Computed values

r²SCAN run on SrNiSi (Pnma) finished: imaginary dielectric function ε2 (interband only) at 3 eV = 7.1, imaginary dielectric function ε2 (interband only) at 5 eV = 5.2
r²SCAN run on CaBi2TeO8 (Cmmm) finished: imaginary dielectric function ε2 (interband only) at 3 eV = 2.8, imaginary dielectric function ε2 (interband only) at 5 eV = 3.4
r²SCAN run on Sr2RhZn4Ga3 (P-4m2) finished: imaginary dielectric function ε2 (interband only) at 0.5 eV = 61, imaginary dielectric function ε2 (interband only) at 0.75 eV = 60, imaginary dielectric function ε2 (interband only) at 1 eV = 30, imaginary dielectric function ε2 (interband only) at 1.25 eV = 26, imaginary dielectric function ε2 (interband only) at 1.5 eV = 26, imaginary dielectric function ε2 (interband only) at 2 eV = 15
r²SCAN run on Hf2Ni2Pd (P4/mbm) finished: imaginary dielectric function ε2 (interband only) at 0.5 eV = 86, imaginary dielectric function ε2 (interband only) at 0.75 eV = 61, imaginary dielectric function ε2 (interband only) at 1 eV = 42, imaginary dielectric function ε2 (interband only) at 1.25 eV = 26, imaginary dielectric function ε2 (interband only) at 1.5 eV = 25, imaginary dielectric function ε2 (interband only) at 2 eV = 15